BiSn3Pt4Ca2 (space group #115) / r2SCAN / unscreened plasma energy of free electrons 4.56 eV / least unscreened plasma energy over polarisations 2.67 eV / lowest plasmon 11.69 eV / plasmonic quality −ε1/ε2 at 633 nm 0.67 / sunlight absorbed by an opaque piece 36 % / daylight through a 10 nm film 39 %
AuYSe2 (space group #113) / HSE06 / calculated least direct gap 1.16 eV / calculated band gap with spin-orbit coupling 1.13 eV / calculated least direct gap with spin-orbit coupling 1.13 eV